Simulation summary

* an isolated pair of neutral Li and Ir atoms, lowest electronic state found, spin-unrestricted: scalar-relativistic r²SCAN net number of unpaired spins (1.5 Å apart) 2, net number of unpaired spins (1.6 Å apart) 2, net number of unpaired spins (1.8 Å apart) 2, net number of unpaired spins (2 Å apart) 2
* an isolated pair of neutral Al and V atoms, lowest electronic state found, spin-unrestricted: scalar-relativistic ωB97M-V (remark: unlike r2SCAN's) net number of unpaired spins (0.8 Å apart) 2, net number of unpaired spins (2.2 Å apart) 4
* Be + La system (two neutral atoms in free space), lowest electronic state found, spin-unrestricted: scalar-relativistic r²SCAN net number of unpaired spins (1 Å apart) 1, net number of unpaired spins (1.1 Å apart) 1, net number of unpaired spins (1.2 Å apart) 1, net number of unpaired spins (1.3 Å apart) 1, net number of unpaired spins (1.4 Å apart) 1, net number of unpaired spins (1.5 Å apart) 1
* Cu + Rh system (two neutral atoms in free space), lowest electronic state found, spin-unrestricted: scalar-relativistic Hartree-Fock (remark: unlike r2SCAN's) net number of unpaired spins (0.4 Å apart) 2, net number of unpaired spins (0.45 Å apart) 2, net number of unpaired spins (0.5 Å apart) 2, net number of unpaired spins (0.6 Å apart) 2, net number of unpaired spins (0.7 Å apart) 2, net number of unpaired spins (0.8 Å apart) 2